{"formula": "hydroxylated α-Al2O3(1-102) (4.1 terminal OH/nm², 4.1 bridging OH/nm²)", "case": "band of the O-H stretch of OH bonded to Al and Hf (the lower in wavenumber of 2 such; one mode per cell) at the reacting site after the step O-H* + HfCl4 → O-HfCl3* + HCl, 1.2 nm² cell", "xc": "r2SCAN+rVV10", "remark": "such values missed their lab check in r2SCAN+rVV10; the product may have lower forms", "harmonic frequency ω [cm-1]": 3688, "Morse-corrected vibrational frequency [cm-1]": 3497, "harmonic wavenumber ν̃ of the deuterated analogue (D instead of H) [cm-1]": 2681}
{"formula": "Cu2O", "sg": "#224", "case": "H interstitial (H_i), charge +1, Cs symmetry, local vibrational mode: the 6th highest of 6 found about its light atoms, mostly of atoms other than the defect's H, in a phonon gap", "xc": "r²SCAN", "remark": "its lab check passed, but had no case like this; the structure may be metastable in r2SCAN", "harmonic frequency ω [cm-1]": 410, "harmonic wavenumber with deuterium substituted for the hydrogen atom of the defect [cm-1]": 403, "harmonic vibrational frequency with ¹⁸O substituted for ¹⁶O at an O site 0.98 Å from the defect H atom [cm-1]": 397}
{"formula": "NbC", "sg": "#225", "case": "N interstitial (N_i), most stable site, N taken from NH3 with release of H2", "xc": "RPBE on rescaled r2SCAN geometries", "remark": "not checked against measurements; the defect's cell may have distorted, which slightly raises its energy", "E_sol (no ZPE) [eV]": 4.88, "solution energy with zero-point vibrational energy (ZPVE) evaluated at the r2SCAN level [eV]": 4.48}
{"formula": "Ir on Si(111) fully capped with CH3 (one per top Si atom), single-adatom limit", "case": "unreacted with the surface", "xc": "PBEsol", "remark": "the same calculation in r2SCAN+rVV10 missed its lab check; may include a change of the surface itself; an atom lies within the surface", "energy released on adsorbing a free atom from vacuum (positive if exothermic) [eV]": 6.80}